Crystal, Symmetry, Case, Theory, Remark, Surface energy [J/m2]
Ir3Si, I4/mcm, "(101) surface, 10.9 Å film", SevenNet-l3i5 (machine-learned potential), -, 1.92
VW2GeSi5, Fmm2, "(100) surface, 6.8 Å film", DFT-HSE06, doubtful: it includes the strain energy of another functional's geometry, 2.23
AlPdMgBa, "R3m, no. 160", "(11-20) face, 8.9 Å film", HSE12s, doubtful: it includes the strain energy of another functional's geometry, 0.71
HfGa2-type Al2Ti, -, "(001) face, 12.1 Å film", DFT-PBEsol, -, 1.77